Computed values

Within r2SCAN+rVV10, PdNi5(10-10) [#164] (11.0 Å slab) is found to have an E_vac − EF of 4.73 eV.
Within r²SCAN, Ti2CoCu(110) [#99] (6.4 Å slab) is found to have a theoretical energy gap of 0.00 eV.
The V_{Sn}^0 defect in CsKZnSn [#11] (32-atom simulation cell) was studied in r²SCAN, where its mean radial shift ⟨Δr⟩ of the defect's first neighbours (negative if inward) equals -0.062 Å and its maximum change in position of a host atom equals 0.480 Å.
Within GGA-PBEsol, K substituting for Ba (10-fold site) in BaHBr2 [P2/m] (1 in 8) is found to have an a-axis lattice constant of 5.332 Å, a cell parameter along the b axis of 5.376 Å, a lattice parameter c of 7.736 Å, an average nearest-neighbor distance at the 10-coordinate dopant site of 3.385 Å and a ΔV_atom/V_atom of 0.191 %.
A neutral F vacancy in BaSiF6 [Fm-3m] (32-atom cell) was studied in r²SCAN, where its M_tot per cell equals 1 μ_B and its maximum local spin moment equals 0.115 μ_B.
Within GGA-PBEsol, a slab model of the (110) surface of Ti2ZnGe3 (~8 Å thick, indexed on the ordered crystal's axes, outermost Ti replaced by Hf) is found to have a mean NN distance of 2.566 Å, a height difference Δz between the highest and lowest atoms of 7.459 Å and a nearest-neighbour distance from a substitution site to the rest of the slab of 2.572 Å.
LaPt4CuGa2(11-20) [#166] (10.6 Å slab) was studied in r2SCAN+SOC (remark: doubtful: it includes the strain energy of another functional's geometry), where its surface energy equals 1.37 J/m^2.
MgHfAs2(11-20) [#160] (7.6 Å slab) was studied in r²SCAN, where its surface energy equals 0.94 J/m^2.